Simulation summary

With r²SCAN+rVV10, we obtain for the etch step (*N)2(*NH)SiF + HF(g) + H2O(g) → (*N)(*NH)SiF2 + *NH + H2O(g) (HF breaking the Si-N back bond (to *N), with H2O as the proton's relay) on a-Si₃N₄ surface model with 4.3 NH₂ sites and 4.3 NH sites per nm² (Si center, neighbors before reaction F (1.61 Å), N (1.70 Å), N (1.78 Å) and N (1.82 Å), scission of the 1.78 Å bond, 1.16 nm² cell) (remark: its edge-sharing tetrahedra may be unusually reactive; one patch of a glass that a learned potential made; one site of one small amorphous model; the surface is metastable, as it has a lower form) a ΔE_ZPE (separated reactants → separated products) of 0.15 eV.
Calculations on the reaction H2O(g) → OH* + H* (dissociative adsorption) at two neighbouring rebonded atoms at a step's foot (bare Si and bare Si) on clean vicinal Si(001)-2×1 with rebonded SB steps (4.73 nm² surface cell) with r²SCAN+rVV10 (remark: a structure isn't fully relaxed; the steps were kept buckled, though a level form with spins is lower in some methods) yield a ΔZPE of reaction (separated reactants → product) of 0.03 eV.
Calculations on the reaction Al-O + H2 → Al-H + H-O of one molecule with one Al-O bond in Al₂O₃ glass (single typical site: bond length 1.79 Å, Al under attack with 5 O neighbors, departing O with 3 Al neighbors and angles to the bond of 121° and 129°) with r²SCAN+rVV10 (remark: a learned potential made the glass; other bonds change too; the attacked bond doesn't fully break) yield a zero-point energy correction to the reaction energy (relative to the free gas and the empty glass) of 0.26 eV.
With r²SCAN+rVV10, we obtain for the reaction 2 As (top layer) → As2(g) + a dimer vacancy (desorption of a group V dimer) at the two atoms of one dimer (bare As and bare As) on clean Si(001)-2×1, strained by −3.0% in its plane, with its top layer of As (2.22 nm² surface cell) (remark: for the first to leave a perfect terrace) a zero-point vibrational energy (ZPVE) correction to the reaction energy for forming the separated products of -0.09 eV.
Calculations on the etch step *NbO + *F → NbOF(g) (the Nb is an adatom, and takes F from the terrace) on Nb(110) at a terrace loading of 0.8 F/nm² (1.23 nm² surface cell) with r²SCAN+rVV10 (remark: the open-shell product is less sure) yield a zero-point energy correction to the reaction energy, products separated of -0.05 eV.
Calculations on the etch step (*Si)2(*SiF)GeF + H(g) → (*Si)2GeHF + *SiF• (H• breaking the Ge-Si dimer bond, from the Ge side) on Si₀.₅Ge₀.₅(100) (2×1) reconstruction with one F on each atom of the dimers (one Ge at the site coordinated before the step to F at 1.74 Å and Si at 2.40, 2.41 and 2.46 Å, 1.22 nm² simulation cell) with r²SCAN+rVV10 (remark: one random arrangement of the alloy) yield a ΔZPE of reaction (separated reactants → product) of 0.19 eV.
With r²SCAN+rVV10, we obtain for the reaction O-H* + (O)2WF4* → (O)3WF3* + HF (later ligand exchange; following O-H* + WF6 → O-WF5* + HF and then O-H* + O-WF5* → (O)2WF4* + HF; the grafted W is bonded to two O of the surface) on amorphous SiO₂ with 4.1×10¹⁴ OH/cm² (1.45 nm² surface cell) (remark: may be largely strain; one patch of a glass that a learned potential made) a zero-point vibrational energy (ZPVE) correction to the reaction energy for forming the separated products of -0.11 eV.
With r²SCAN+rVV10, we obtain for the reaction SiH2Cl2 → SiH2Cl* + Cl* (dissociative adsorption) on non-crystalline InGaZnO₄ with an adsorbate-free surface (1.16 nm² supercell) (remark: one patch of a glass that a learned potential made) a zero-point correction to the reaction energy (from the separated reactants to the product) of 0.05 eV.
With r²SCAN+rVV10, we obtain for the etch step HBr(g) → Br (on 1 Ta) + H (on 1 C) (HBr breaking its H-Br bond) on bare TaC(100) (1.29 nm² cell) a ΔZPE of reaction (separated reactants → product) of 0.06 eV.
Calculations on the reaction RuO4 → RuO3* + O* (dissociative adsorption) on bare W(110) (1.13 nm² cell) with r²SCAN+rVV10 (remark: other bonds change too) yield a ΔZPE of reaction (separated reactants → product) of -0.03 eV.
With r²SCAN+rVV10, we obtain for the etch step F2(g) → F (on the site's neighbour H) + F (on the site's own Si), with the surface's Si-H parted, which frees HF (the first reaction of F2 near the Si-C back bond of (*C)3SiH) on H/4H-SiC(0001) at a coverage of one H on every surface Si site (0.98 nm² surface cell) (remark: on the hexagonally stacked one of this polytype's two terraces) a ΔZPE of reaction, from isolated reactants to product of 0.09 eV.
With r²SCAN+rVV10, we obtain for the etch step *MoOF + *F → MoOF2(g) (the Mo is an adatom, and takes F from the terrace) on Mo(110) at a terrace loading of 3.6 F/nm² (1.12 nm² surface cell) (remark: the open-shell product is less sure) a zero-point energy correction to the reaction energy, products separated of -0.04 eV.
With r²SCAN+rVV10, we obtain for the etch step (*F)3(*O)2(*OH)ZrF → the surface without it + ZrF4(g) (ZrF4 leaving; once the site has reacted with 4 HF) on bare monoclinic ZrO2(-111) (1.33 nm² cell) a zero-point energy correction to the reaction energy, products separated of -0.04 eV.
Calculations on the ligand transfer O* + SF4 → O-SF3* + F*, which hands F to a top Sn atom (originally bonded to 5 O) on adsorbate-free rutile-type SnO₂(110) (1.29 nm² surface cell) with r²SCAN+rVV10 (remark: sensitive to the slab's thickness) yield a ΔZPE of reaction (separated reactants → product) of 0.03 eV.
With r²SCAN+rVV10, we obtain for the etch step *TiF2 + HCl(g) → *TiF2-Cl + H (on 1 F) (HCl splitting its H-Cl bond) on fluorinated anatase TiO2(101), with 5.2 terminal F and 5.2 bridging F per nm² (1.16 nm² cell) (remark: other bonds change too; the product isn't quite the equation's) a ΔZPE of reaction, from isolated reactants to product of 0.08 eV.
With r²SCAN+rVV10, we obtain for the reaction P-O + H2 → P-H + H-O of one molecule with one P-O bond in Si₂₈B₆P₄O₇₅ glass (a borophosphosilicate with Si, B and P in the atomic proportions 14:3:2) (single site picked for low TS energy, d(P–O) = 1.58 Å, attacked P coordination 4 O, leaving O coordination 1 P + 1 Si, ∠P–O–Si = 122°) (remark: the glass is a bond-switching model; includes a settling of the glass itself) a zero-point energy correction to the reaction energy (relative to the free gas and the empty glass) of 0.28 eV.